Formula, Space group, System, Method, Remark, Result
C, Fd-3m, "substitutional Mg complexed with an interstitial H atom, charge 0, spin 1/2, about Cs symmetry, nucleus: C with 4 C at 1.50 to 1.55 Å, 2.33 Å from the atom with the most spin, mean of 2 alike", DD-PBE0 on HSE06 geometries, -, ¹³C isotropic hyperfine parameter a_iso 13.3 MHz; ¹³C anisotropic hyperfine parameter b (A∥ = a + 2b) 2.73 MHz; N↑ − N↓ in the atom's Voronoi cell 0.019 electrons
"fluorinated monoclinic HfO2(-111) with 18.3 F per nm², after 2.3 exchanges per nm² of O for 2 F", -, "one impact of a neutral 25 eV Ar atom, straight down the normal, aimed 1.32 Å off the F atom sitting 1.0 Å above the top and 0.56 Å off the Hf atom sitting 0.5 Å below the top, slab at 0 K, at the point of strongest force on the projectile", RPBE on r2SCAN geometries, "not checked against measurements; one trajectory, not a mean", potential energy referenced to the undisturbed surface and a distant projectile 11.89 eV
amorphous In-Zn oxide (In:Zn = 2:1), -, "In atom (bonded to 5 O; 3.27 Å from the defect) at two interstitial H from a split H2 (charge 0; as one H on metal and a hydroxyl; the metals nearest to either H are Zn at 1.6 Å, Zn at 1.7 Å, In at 2.6 Å, Zn at 2.6 Å and In at 2.6 Å)", r²SCAN, not checked against measurements; a learned potential made the glass; with the core hole its sign may differ, "ΔE_B(In 1s, initial state) with respect to the pristine-film In average 0.20 eV; initial-state contribution to the In 1s binding energy shift, referenced to the same atom with no defect present -0.16 eV"
anatase TiO2 co-doped with 1 In substituting for Ti and 1 interstitial Li per 16 formula units, -, "space group P1, fully optimized lattice, most stable atomic arrangement found, axes referred to ideal anatase with a ≤ b", GGA-PBEsol, not checked against measurements; functionals give different space groups, lattice parameter a 3.795 angstrom; b 3.811 angstrom; c-axis lattice constant 9.606 angstrom; cell volume divided by the number of formula units 34.74 Å³